Computed values

## 1T-germanium disulfide in P-3m1, #164
HSE06+D3 results
heat of formation: -0.31 eV/atom
expt.: GeS2 (phase not stated): formation enthalpy -125.4 kJ/mol, or -0.4332 eV/atom (298 K)

## Lu2ZnS4 in Pnma
r2SCAN results
heat of formation: -1.93 eV/atom

## monoclinic Bi2O2(SO4) in C2/c, #15
r2SCAN results
heat of formation: -1.48 eV/atom

## orthorhombic bismuth metasilicate in Cmc21, #36
HSE06 results
heat of formation: -1.82 eV/atom